First-principles data

r2SCAN predicts that As substituting for Ge (5-fold site) in Ca2Ir4InGe3 (C222) (1 in 9) has a density of states within about 0.4 eV of the Fermi energy of 0.373 states/eV per atom.
LDA predicts that Bi substituting for S (next to 3 Mo) in WMoS2Te2 (R3m) (1 in 8) (remark: doubtful: the moment doesn't fit the electron count, so bands are partly filled on this k-mesh) has a total spin magnetic moment of the cell of 0.525 μ_B and a largest local magnetic moment (spin contribution) of 0.093 μ_B.
LDA gives a neutral B interstitial in Ba7Bi3O2 (I4/mmm) (24-atom cell, from the pure elements) (remark: doubtful: it includes the strain energy of another functional's geometry) a defect formation energy of 1.7 eV.
r2SCAN predicts that the (010) TaNbW6 surface (Imm2) (thickness t = 6.7 Å) has a surface energy σ of 3.4 J m-2.
PBEsol predicts that the (10-10) surface of Y3PtAl3Ge2 (P-62m) (12.0 Å film) has a density of states within about 0.2 eV of the Fermi energy of 0.272 states/eV per atom.
r2SCAN+D3(BJ) gives a two-dimensional (2D) nanosheet of Hf3V2S10 (C2/m) (1 monolayer) a ΔHf of -1.4 eV atom⁻¹.
PBEsol gives Ni substituting for Ti in MgTi2O4 (Fd-3m) (12.5% Ni) a density of states within about 0.4 eV of the Fermi energy of 0.546 states/eV per atom, a spin polarization around the Fermi energy of -12.10 %, a total spin magnetic moment of the cell of 2.304 μ_B and a largest local magnetic moment (spin contribution) of 1.335 μ_B.
HSE12+SOC gives the (11-20) Ba2PI surface (R-3m) (thickness t = 9.4 Å) a calculated band gap of 2.1 eV.
r2SCAN gives Zn11CdS2Se10 (P1) (close pair) (remark: doubtful: the reference from which the result counts may be unsound) an E_int of the pair (< 0 for attraction) of -0.043 eV.
PBEsol predicts that CoNi2Cu5 (Pm) has a density of states within about 0.4 eV of the Fermi energy of 0.829 states/eV per atom, a spin polarization around the Fermi energy of -45.81 % and a largest local magnetic moment (spin contribution) of 1.630 μ_B.
HSE06 gives the (101) surface of Ca5RhPd4 (P4/mmm) (10.3 Å film) a density of states within about 0.2 eV of the Fermi energy of 0.335 states/eV per atom.
LDA+U predicts that the (001) Ti2GeO6 surface (P42/mnm) (thickness t = 17.6 Å) has an E_vac − E_VBM of 5.8 eV.